[RPBE on r²SCAN+rVV10 geometries] one Ir atom on free-standing single-layer h-BN with a one-ring hole of six atoms, mono-H-terminated at its 6 rim atoms (remark: the same calculation in r2SCAN+rVV10 missed its lab check; the top is a crossing of two electronic states): penetration transition-state energy vs. free atom = -0.85 eV, transition-state energy for passing through the sheet, relative to an adatom on the pristine sheet = -0.62 eV
[r²SCAN+rVV10 on rev-vdW-DF2 geometries] one Cr atom on a free-standing trigonal-prismatic (1H) NbS2 monolayer lacking one S atom in the upper face and the S atom directly beneath it (remark: this method missed its lab check; noisy, as this method makes the sheet falsely magnetic): penetration transition-state energy vs. free atom = -0.87 eV, transition-state energy for passing through the sheet, relative to an adatom on the pristine sheet = 2.53 eV
[rev-vdW-DF2 on r²SCAN+rVV10 geometries] lone hafnium atom on a free-standing one-layer 1T-SnS2 membrane with two S vacancies, one in each face and as near each other as possible (remark: the same calculation in r2SCAN+rVV10 missed its lab check): penetration transition-state energy vs. free atom = -6.13 eV, transition-state energy for passing through the sheet, relative to an adatom on the pristine sheet = 0.73 eV
[rev-vdW-DF2 on r²SCAN+rVV10 geometries] one W atom on free-standing pristine monolayer 1H-WSe2, at 4% biaxial tension (remark: the same calculation in r2SCAN+rVV10 missed its lab check; the top is a crossing of two electronic states): penetration transition-state energy vs. free atom = -1.50 eV
[RPBE on r²SCAN+rVV10 geometries] one Ta atom on free-standing monolayer 1H-MoS2 with Re in place of one Mo (remark: the same calculation in r2SCAN+rVV10 missed its lab check): penetration transition-state energy vs. free atom = -2.08 eV, transition-state energy for passing through the sheet, relative to an adatom on the pristine sheet = 0.23 eV
[rev-vdW-DF2 on r²SCAN+rVV10 geometries] one O atom on free-standing monolayer 1H-MoS2 with O in place of one S of the upper face (remark: r2SCAN+rVV10 missed the one such barrier measured; bonds of the sheet break open; changing places with one of the sheet's atoms may be far easier; partly strain, at r2SCAN+rVV10's lattice constant): energy of the membrane-crossing transition state relative to the separated atom and sheet = -0.39 eV, energy relative to ½ O2 (at the transition state for passing through) = 2.67 eV, energy relative to an adatom on the pristine sheet (at the transition state for passing through) = 3.23 eV
[rev-vdW-DF2 on r²SCAN+rVV10 geometries] single Mn atom on S-deficient freestanding monolayer 1T-SnS2, one S atom removed from the top surface (remark: the same calculation in r2SCAN+rVV10 missed its lab check): penetration transition-state energy vs. free atom = -3.23 eV, transition-state energy for passing through the sheet, relative to an adatom on the pristine sheet = 0.19 eV
[RPBE on r²SCAN+rVV10 geometries] one Cr atom on free-standing monolayer 1T-PtSe2 with one Se vacancy in the upper face (remark: the same calculation in r2SCAN+rVV10 missed its lab check): penetration transition-state energy vs. free atom = -0.98 eV, transition-state energy for passing through the sheet, relative to an adatom on the pristine sheet = 0.15 eV
[HSE06+rVV10 on r²SCAN+rVV10 geometries] single Mg atom on freestanding pristine monolayer InSe (remark: the same calculation in r2SCAN+rVV10 missed its lab check; may not be converged): penetration transition-state energy vs. free atom = 0.80 eV
[r²SCAN+rVV10] Sn adatom on free-standing single-layer 1H-MoS2 with a 21.8° tilt boundary of 5- and 7-fold rings containing S-S bonds (remark: this method missed its lab check; the top is a crossing of two electronic states): penetration transition-state energy vs. free atom = -0.76 eV, transition-state energy for passing through the sheet, relative to bulk Sn = 2.63 eV, transition-state energy for passing through the sheet, relative to an adatom on the pristine sheet = 0.43 eV
[HSE06+rVV10 on r²SCAN+rVV10 geometries] lone tantalum atom on a free-standing one-layer 1T-PtSe2 membrane with two Se vacancies, one in each face and as near each other as possible (remark: the same calculation in r2SCAN+rVV10 missed its lab check; may not be converged): penetration transition-state energy vs. free atom = -7.32 eV
[RPBE on r²SCAN+rVV10 geometries] one Ni adatom on free-standing graphene with an isolated C vacancy at a biaxial tensile strain of 6% (remark: the same calculation in r2SCAN+rVV10 missed its lab check; the saddle is unconfirmed): penetration transition-state energy vs. free atom = -6.06 eV, transition-state energy for passing through the sheet, relative to an adatom on the pristine sheet = -4.63 eV
[RPBE on rev-vdW-DF2 geometries] one Ca atom on a free-standing trigonal-prismatic (1H) NbS2 monolayer lacking one S atom in the upper face and the S atom directly beneath it (remark: the same calculation in r2SCAN+rVV10 missed its lab check): penetration transition-state energy vs. free atom = -1.43 eV, transition-state energy for passing through the sheet, relative to an adatom on the pristine sheet = 3.12 eV
[rev-vdW-DF2 on r²SCAN+rVV10 geometries] one Sb atom on free-standing monolayer 1H-MoS2 with a 21.8° tilt boundary of pentagons and heptagons, with Mo-Mo bonds (remark: the same calculation in r2SCAN+rVV10 missed its lab check; the saddle is unconfirmed): penetration transition-state energy vs. free atom = 0.36 eV, transition-state energy for passing through the sheet, relative to an adatom on the pristine sheet = 0.85 eV
[r²SCAN+rVV10] one Al atom on a perfect, vacancy-free 1T-HfSe2 ML sheet (freestanding) (remark: this method missed its lab check; may not be converged): penetration transition-state energy vs. free atom = 0.40 eV, transition-state energy for passing through the sheet, relative to bulk Al = 4.13 eV
[RPBE on r²SCAN+rVV10 geometries] single Pt atom on freestanding pristine monolayer MoSe2 in the 1H phase (remark: the same calculation in r2SCAN+rVV10 missed its lab check; the top is a crossing of two electronic states): penetration transition-state energy vs. free atom = 0.66 eV